First-principles data

[r²SCAN+rVV10] C14H12N2O (space group P-1): N 2p electron count per atom (filled states) = 3.6, nitrogen 2p band centre (filled states only, valence band top at zero) = -4.49 eV
[DFT-r2SCAN] LaCuGeN (space group P4/nmm): Ge 4s electron count per atom (filled states) = 1.3, normalized first moment of the occupied Ge 4s projected density of states about EF = -8.85 eV, Ge 4p electron count per atom (filled states) = 2.8, normalized first moment of the occupied Ge 4p projected density of states about EF = -3.59 eV, N 2p electron count per atom (filled states) = 4.0, normalized first moment of the occupied N 2p projected density of states about EF = -3.51 eV
[r²SCAN+rVV10] InSbSe (space group Cm): In 5s electron count per atom (filled states) = 1.1, indium 5s band centre (filled states only, valence band top at zero) = -5.47 eV, In 5p electron count per atom (filled states) = 1.6, Sb 5s electron count per atom (filled states) = 1.7, antimony 5s band centre (filled states only, valence band top at zero) = -8.34 eV, Sb 5p electron count per atom (filled states) = 3.2
[r²SCAN+rVV10] AgAlP2Se6 (space group C2): Ag 4d electron count per atom (filled states) = 9.9, silver 4d band centre (filled states only, valence band top at zero) = -3.27 eV, Al 3p electron count per atom (filled states) = 1.8, P 3p electron count per atom (filled states) = 3.1, Se 4p electron count per atom (filled states) = 4.4, selenium 4p band centre (filled states only, valence band top at zero) = -3.08 eV
[r²SCAN+rVV10] C14H14Sn (space group P-1): H 1s electron count per atom (filled states) = 0.6, hydrogen 1s band centre (filled states only, valence band top at zero) = -5.42 eV
[r²SCAN+rVV10] C8H5BrN4 (space group P21/c): Br 4p electron count per atom (filled states) = 5.0, bromine 4p band centre (filled states only, valence band top at zero) = -2.33 eV
[DFT-r2SCAN] protoenstatite (magnesium metasilicate): Si 3p electron count per atom (filled states) = 0.9, silicon 3p band centre (filled states only, valence band top at zero) = -4.36 eV, O 2p electron count per atom (filled states) = 5.3, oxygen 2p band centre (filled states only, valence band top at zero) = -2.57 eV
[r²SCAN+rVV10] FeZnSb6 (space group C2/m): Sb 5p electron count per atom (filled states) = 3.4, normalized first moment of the occupied Sb 5p projected density of states about EF = -3.17 eV